Calculated properties

Cu2HgGeS2Se2(110) surface [Fmm2, orthorhombic], 8.4 Å thick film by r2SCAN => E_surf 0.57 J/m^2
In4Sn(001) surface [P4/nbm, tetragonal], 13.1 Å thick film by PET-OMAD-S (machine-learned potential) => E_surf 0.48 J/m^2
AgInBi [F-43m], (110) surface, 12.0 Å film by PBEsol => E_surf 0.50 J/m^2
Zr5Ru4Ni [P4/mmm], (110) surface, 4.5 Å film by r2SCAN => E_surf 1.90 J/m^2
TiNbVIr(110) surface [F-43m, cubic], 13.1 Å thick film by LDA (remark: doubtful: it includes the strain energy of another functional's geometry) => E_surf 2.81 J/m^2
YWB4(010) surface [Pbam, orthorhombic], 17.4 Å thick film by vdW-DF3-opt2 (remark: doubtful: it includes the strain energy of another functional's geometry) => E_surf 2.91 J/m^2
ScNbSi(100) surface [P4/nmm, tetragonal], 5.8 Å thick film by r2SCAN => E_surf 2.08 J/m^2
potassium hexafluorophosphate (KPF6) [R-3, rhombohedral], (11-20) surface, 11.0 Å thick film by HSE06 (remark: doubtful) => E_surf 0.08 J/m^2
Hf3C2(11-20) surface [R-3m, rhombohedral], 9.8 Å thick film by PET-OMAD-S (machine-learned potential) => E_surf 2.81 J/m^2
Nb3Si2(100) surface [P4/mbm, tetragonal], 6.7 Å thick film by optB88-vdW (remark: doubtful: it includes the strain energy of another functional's geometry) => E_surf 2.60 J/m^2
Al2B2P3As [P3m1], (11-20) surface, 8.8 Å film by N12 (remark: doubtful: it includes the strain energy of another functional's geometry) => E_surf 0.29 J/m^2
In5GaP6(100) surface [C2, monoclinic], 18.5 Å thick film by SevenNet-0 (machine-learned potential) => E_surf 0.54 J/m^2